[DFT-PBEsol] AlMg3Ba4 (space group P4/mmm): average volume per atom = 37.5 A^3/atom